Simulation summary

When tetragonal ThCoBC in P4/nmm, tetragonal is calculated with r2SCAN, the calculated density is 10.01 g/cm3, the energy above the lowest-energy combination of other phases is -27 meV/atom, the cohesive energy of the solid is 6.58 eV per atom and the density of states at the Fermi level is 0.21 per eV per atom.
When orthorhombic Be2AsN3 in Cmc21, orthorhombic is calculated with r2SCAN (remark: no self-trapped carrier was found), the self-trapped hole (STH) binding energy is 0.00 eV.
We ran r2SCAN on monoclinic ZrNi3Si2 in C2/m, monoclinic and found that its total magnetic moment per atom is 0.00 μB/atom.
When monoclinic Sc6Sb5Te in C2/m, monoclinic is calculated with r2SCAN, the elongation of the Wulff shape is 1, the Wulff shape flatness is 1.001, the percentage area of the main crystallographic form in the equilibrium habit is 67 %, the area-weighted mean surface energy from the Wulff construction is 0.54 J m⁻², the formation energy E_f of 5 nm NPs is -1.049 eV per atom and the Wulff shape sphericity Ψ is 0.81.
We ran r2SCAN+rVV10 on cubic Pr3AsBr3 in I4132, cubic and found that its shear modulus G is 18 GPa and its Young modulus is 48 GPa.
When monoclinic lithium hafnate in C2/c, monoclinic is calculated with r2SCAN, the separation between the self-trapped electron level and the bottom of the conduction band is 1.75 eV and the EST (electron) is 0.32 eV.
When the (111) surface of Zr3SnO8 in P1 is calculated with r2SCAN, the surface energy is 1.39 J m⁻².
We ran r2SCAN on the (10-10) surface of hexagonal Zr2IrAl3 in P63/mmc, hexagonal and found that its surface energy is 1.70 J m⁻².
We ran r2SCAN on orthorhombic Nd2Ni2Al in Immm, orthorhombic and found that its calculated density is 7.18 g/cm3, its energy above the lowest-energy combination of other phases is 2 meV/atom and its density of states at the Fermi level is 0.68 per eV per atom.
We ran r2SCAN on orthorhombic Tl2Cu2ZrTe4 in C222, orthorhombic and found that its electronic contribution to the dielectric constant from r2SCAN is 10.56.
We ran r2SCAN on orthorhombic RbAgZrS3 in Cmcm, orthorhombic and found that its E_form is -1.35 eV per atom.
We ran r2SCAN+rVV10 on monoclinic InGa2Sb3 in Cc, monoclinic and found that its total magnetic moment per atom is 0.00 μB/atom.